Computed values

Calculations on rhombohedral Al$_{3}$In$_{2}$As$_{3}$P$_{2}$ (space group R3m, No. 160) with HSE06 yield a calculated E$_{g}$^dir of 2.184 eV.

Calculations on cubic HgO (space group Pm$\bar{3}$n, No. 223) (lattice parameters set to CdO values) with PBE0 (remark: doubtful: the k-mesh, or the interpolation on it, may be too coarse) yield a calculated E$_{g}$^dir of 0.720 eV.

Calculations on monoclinic Bi$_{2}$SrO$_{4}$ (space group C2/m, No. 12) (+1.5% biaxial strain parallel to (100)) with r²SCAN+D3(BJ) yield a calculated E$_{g}$^dir of 3.177 eV.

With HSE06, we obtain for InAl3PSb3 (space group R3m) a calculated E$_{g}$^dir of 1.434 eV.